According to HSE06 (partly with r2SCAN force constants) + T-matrix and Boltzmann transport, an interstitial As atom in monoclinic HfO₂ [P2₁/c, No. 14] (direction-averaged, defect charge +3, carrier-phonon scattering not included) (remark: the same calculation in r2SCAN missed its lab check on dopants that give free carriers; the defect's scattering is probably a little low; the host's anharmonic force constants fit less well than usual) has a lattice thermal conductivity at 300 K for a defect concentration of 1 × 10¹⁷ cm⁻³ of 13.0 W/(m K), a lattice thermal conductivity (LTC) with 1 × 10^18 defects/cm^3 at T = 300 K of 13.0 W/(m K), a κL at 300 K with 1 × 10¹⁹ defects/cm³ of 12.5 W/(m K), a lattice thermal conductivity κL (300 K, 1e20 defects/cm³) of 9.52 W/(m K) and a κph (T = 300 K, n_def = 1 × 10²¹ cm⁻³) of 4.78 W/(m K).

According to r2SCAN ΔSCF on r2SCAN+rVV10 geometries, an F atom (bonded to C; F-C 1.38 Å; one of 3 alike) of intact adsorbed hexafluoroacetylacetone (enol) on adsorbate-free Mo(110) (adsorbate coverage of 0.89 per nm²) (remark: not checked against measurements) has a core-level F 1s binding-energy shift (relative to F bonded to C in gaseous Hhfac, a mean over 3 such atoms, after adding the adsorbate-free surface's work function) of -2.34 eV, an initial-state part of the F 1s shift (relative to F bonded to C in gaseous Hhfac, a mean over 3 such atoms, after adding the adsorbate-free surface's work function) of 0.28 eV and a final-state (screening) part of the F 1s shift (relative to F bonded to C in gaseous Hhfac, a mean over 3 such atoms, after adding the adsorbate-free surface's work function) of -2.62 eV.

At the RPBE//rev-vdW-DF2 level, O transfer from adsorbed CH₂CO to the Ni/Si-terminated NiSi(010) surface (unit cell with b < a < c) to give CH₂C* and O* (remark: not checked against measurements) shows a reaction energy with each species adsorbed separately of -0.81 eV.

According to optB88-vdW on rev-vdW-DF2 geometries, an ordered monolayer of the phosphonic acid C10H6F17O3P (R-PO(OH)2 → RPO3H* + H*, R = 1H,1H,2H,2H-perfluorodecyl, H* on a surface anion) on bare (101̄0)-oriented GaN surface (packing density 3.04 molecules/nm², 1 per supercell) (remark: not checked against measurements; protons moved, so the layer isn't quite the equation's product) has a ΔE_rxn per molecule (vs uncoated surface + gas, negative if favourable) of -6.47 eV.

At the r2SCAN on HSE06 geometries level, substitutional B on the Ga site next to an interstitial H atom in zinc-blende GaAs (charge 0, spin 1/2, about C3v symmetry, nucleus: Ga with 4 As at 2.45 Å, 6.59 Å from the atom with the most spin, mean of 3 alike) shows a spin density integrated over the atom's Voronoi cell of 0.006 electrons.

According to HSE06 ΔSCF on r2SCAN+rVV10 geometries, a surface O atom (bonded to Zn, and to C of the adsorbate; accepting an H bond from O; 0.6 Å above the adsorbate-free surface's top heavy atom) beside intact adsorbed CO2 on hydroxylated wurtzite ZnO(0001) (5.6 bridging OH/nm²) (adsorbate coverage of 0.92 per nm²) (remark: the slab has an unscreened polarization field; the slab's own field lowers the top's lines by roughly 0.2 eV against the substrate's; a bond of the surface opens) has an O 1s binding energy (referenced to the vacuum level of the adsorbate-free surface, calibrated to one measured line) of 534.58 eV and an O 1s relative binding energy (substrate line set to zero) of 1.46 eV.

According to B3LYP-D4/C-PCM, the aqueous reaction of the H₂PO₄⁻ ion with BF₂-OSi(OH)₃ (a model cluster for borosilicate glass) that breaks the B–O bond (with 3 extra explicit water molecules and 1 M etchant, via an associative route) (remark: this method missed its lab check; rough, as its top isn't a saddle) has a Gibbs free energy rise ΔG (25 °C, between the two barrier-defining points of ωB97M-V) of 78.7 kJ/mol.

According to r2SCAN+rVV10, the band of the Si-O stretch of OH bonded to Hf and Si (one mode per cell) at the reacting site after the step Hf-O-H* + ZnEt2 → Hf-O-ZnEt* + C2H6 (earlier: HfCl4 binds at O-H and loses Cl as HCl, then H2O replaces the grafted group's Cl with OH, releasing HCl (three times)) on SiO₂(101) (α-cristobalite, 4.9 single silanols/nm²) (supercell cross-section 1.6 nm²) (remark: not checked against measurements; the product may have lower forms) has a surface-normal component of the infrared intensity per cell of 37 km/mol.

According to optB88-vdW//rev-vdW-DF2, the reaction Hf(CpH)(NH2)Cl2* → Hf(CpH)Cl2* + NH2* on Hf/N-terminated HfN(100) (remark: the same calculation in rev-vdW-DF2 missed its lab check) has an Ea from the adsorbed reactant of 0.77 eV.

According to r2SCAN with half a core hole, an O atom (neighbours Zn at 1.88 Å (which has 3 O), Ga at 1.94 Å (4 O), Zn at 2.04 Å (4 O), Zn at 2.22 Å (4 O); 2.75 Å from the defect) at an O vacancy (charge +2; the missing O was bonded to 4 Zn; nearest metals Zn at 2.1 Å, Zn at 2.6 Å, Zn at 2.8 Å, Zn at 2.9 Å and Ga at 3.5 Å) in amorphous In-Ga-Zn oxide (In:Ga:Zn = 1:3:6) (1 eV broadening, energy scale calibrated to ZnO's measured peak) (remark: such values missed their lab check; a learned potential made the glass) has a leading-edge position of the O K-edge XAS at σ_abs = 0.25 Mb of 532.03 eV, a center of mass of the O K-edge XAS spectrum between 528 and 548 eV of 538.71 eV, a position of the 1st of 3 absorption peaks at the O K edge of 534.7 eV, an O K-edge absorption peak energy (2nd of 3 peaks) of 538.0 eV and a photon energy at the 3rd of 3 O K-edge absorption maxima of 543.8 eV.

According to self-consistent HSE06 on r2SCAN+rVV10 geometries, a short-circuited SrIrO₃/BaTiO₃/SrIrO₃ (001) capacitor with a tetragonal P4mm film and IrO₂-terminated electrodes (film: 17 cation layers, termination: BaO, electrodes: SrIrO₃ (cubic perovskite) strained to the film, model: abrupt single-domain) (remark: not checked against measurements; a band edge is near the Fermi level in r2SCAN+rVV10, so carriers may spill into the film; a hybrid is unreliable in the metal) has an out-of-plane electric field in the film (negative when opposite to the polarization) of -2.3 MV/cm.

According to r2SCAN-D4//ωB97X-D3(BJ), the prereactive complex in the gas-phase abstraction reaction of TaCl₅ with GeH₃ forming TaCl₄ and GeH₃Cl (spin doublet) (remark: not checked against measurements; strong spin-orbit coupling is left out) has an enthalpy relative to the separated reactants at 298 K of -31.1 kJ/mol.